At the RPBE//r²SCAN+rVV10 level, the ligand transfer Cl* + BBr3 → Br* + BClBr2, which hands Br to a top Ni atom (originally bonded to 5 Cl) on NiCl2(10-14) (1.44 nm² cell) (remark: not checked against measurements) shows a binding energy of the reactant on the surface before reaction (negative if bound) of 0.21 eV, an E$_{rxn}$, isolated reactants to isolated products of -0.20 eV, a ΔE$_{rxn}$ (separated reactants → adsorbed products, before desorption) of 0.10 eV and an E$_{des}$(product) of -0.30 eV. According to RPBE ΔSCF on r²SCAN+rVV10 geometries, a surface Ti atom (bonded to 5 N, and to C of the adsorbate; 0.1 Å above the adsorbate-free surface's top heavy atom) beside intact adsorbed CH3 on bare TiN(100) surface (coverage 0.86 per nm²) (remark: its lab check passed, but had no case like this) has a binding energy offset of the titanium 2p3/2 photoemission peak from the substrate's own peak of 0.30 eV.